Computed values

According to HSE06, zinc metagermanate (ZnGeO3) [Amm2, #38] (remark: doubtful: it includes the strain energy of another functional's geometry) has an energy difference ΔE with respect to the R-3 phase of 28.29 meV/atom.